DFT results

When an O atom (bonded to 1 Si at 1.56 Å and 1 Hf at 2.01 Å with an angle of 126°; 0.1 Å into the amorphous HfO2 from the SiO2/HfO2 interface nearest the channel's upper face) in a stack of HfO2/SiO2/Si0.75Ge0.25(001) (channel strained to Si) is calculated with PBEsol ΔSCF on HSE06 geometries (remark: atoms' shifts narrowly missed their lab check; one small model of the interface; the alloy is an ordered stand-in; a final state kept from drawing electrons into an empty level; includes this model's interface dipole), the O 1s core-electron binding-energy shift ΔEb against the interior average of the amorphous SiO2 on the top face of the channel is -1.53 eV, the initial-state contribution to the O 1s core-level shift relative to the mean line position inside the amorphous SiO2 on the upper face of the channel is -1.09 eV and the core-hole relaxation part of the O 1s chemical shift with respect to the interior average of the amorphous SiO2 on the channel's upper surface is -0.44 eV.